DFT results

CsLi5S3 in No. 129 by PBE => theoretical density 2.46 g/cc, signed distance to the hull of all other phases (positive above) 16 meV per atom, cohesive energy (E_coh) 3.28 eV per atom
Ge(PO4)(OH) in Cc by r2SCAN+D4 => volume 9.8 Å³ per atom
KBiTe2 in No. 166 by HSE06 => theoretical minimum direct band gap 1.86 eV, theoretical density 5.64 g/cc, signed distance to the hull of all other phases (positive above) -48 meV per atom
Sr(OH)2·H2O in No. 8 by r2SCAN+rVV10 => theoretical density 3.32 g/cc, signed distance to the hull of all other phases (positive above) 41 meV per atom, cohesive energy (E_coh) 4.12 eV per atom